Within HSE06, CaBe$_{2}$O$_{3}$ (Cmc2$_{1}$, no. 36) is found to have a computed E$_{g}$^dir of 6.63 eV, a density of 3.24 g/cc and an energy above the lowest-energy combination of other phases of 46 meV per atom.
Mg(OH)Cl (P63mc) was studied in r²SCAN+D3, where its computed E$_{g}$^dir equals 5.25 eV.
Cs$_{2}$SbCl$_{6}$ (P4/mmm, no. 123) was studied in HSE06, where its computed E$_{g}$^dir equals 0.47 eV.
Within HSE06+D3, ThNBr (P4/nmm, no. 129) is found to have a computed E$_{g}$^dir of 3.65 eV, a density of 8.95 g/cc and an energy above the lowest-energy combination of other phases of -336 meV per atom.